Computed values

Rh/Au(100), single adatom at a close-packed step / transition-state theory on PBEsol with r2SCAN+rVV10's prefactor (remark: the same calculation in r2SCAN+rVV10 missed its lab check on barriers; a lower route may have been missed; the adatom is metastable, as it's lower once it enters or rearranges the surface; functionals disagree on its spin) / terrace diffusion hop rate per path at 25 °C 3.2e-10 s⁻¹ / terrace diffusion hop rate per path at 100 °C 8.8e-06 s⁻¹ / terrace diffusion hop rate per path at 250 °C 1.0 s⁻¹ / terrace diffusion hop rate per path at 400 °C 650 s⁻¹
single adatom of Cr at a step of type A (square microfacet) on Ag(111) / transition-state theory on RPBE with r2SCAN+rVV10's prefactor (remark: the same calculation in r2SCAN+rVV10 missed its lab check on barriers; only a scale, as the barrier is under 3 kT) / terrace diffusion hop rate per path at 25 °C 2.9e+11 s⁻¹ / terrace diffusion hop rate per path at 100 °C 4.1e+11 s⁻¹ / terrace diffusion hop rate per path at 250 °C 6e+11 s⁻¹ / terrace diffusion hop rate per path at 400 °C 7.4e+11 s⁻¹
Al/V(110), single adatom at a close-packed step / transition-state theory on PBEsol (remark: the same calculation in r2SCAN+rVV10 missed its lab check on barriers; only a scale, as the barrier is under 3 kT) / terrace diffusion hop rate per path at 250 °C 3e+11 s⁻¹ / terrace diffusion hop rate per path at 400 °C 4.8e+11 s⁻¹
single adatom of In at a step of type A (square microfacet) on Ru(0001) / transition-state theory on PBEsol (remark: the same calculation in r2SCAN+rVV10 missed its lab check on barriers; only a scale, as the barrier is under 3 kT) / terrace diffusion hop rate per path at 100 °C 7.4e+10 s⁻¹ / terrace diffusion hop rate per path at 250 °C 1.7e+11 s⁻¹ / terrace diffusion hop rate per path at 400 °C 2.6e+11 s⁻¹